Calculated properties

- omega-phase Ti, scandium at a substitutional site (11-fold site), 11.1% Sc doping: DFT-r2SCAN D(E) averaged from about 0.4 eV below to about 0.4 eV above EF 1.031 states/eV per atom
- (010)-oriented MnFe2Co2 surface (Imm2), thickness t = 3.5 Å: DFT-PBEsol surface energy σ 3.07 J/m2